DFT results

| Crystal | Symmetry | Method | Bulk modulus [GPa] |
|---|---|---|---|
| tetragonal CaMg₄Ge₃ | P4/mmm | DFT (r2SCAN) | 55 |
| orthorhombic Cs₂AgZn(SCN)₅ | Pmn2₁ | DFT (r2SCAN) | 12 |
| orthorhombic AgSnAsS₄ | Imma | DFT (r2SCAN) | 69 |
| orthorhombic Ti₃Zn₂Ga | Cmmm | DFT (r2SCAN) | 118 |
| ZrTiZnIn | P4mm | DFT (r2SCAN) | 103 |
| orthorhombic Ca₂Au₃Al₂ | Cmcm | DFT (r2SCAN) | 80 |
| triclinic C₂₂H₂₄Er₂O₁₆ | P1̄ | r2SCAN+rVV10 | 34 |
| ZrNbMo2 | P4/mmm | DFT (r2SCAN) | 181 |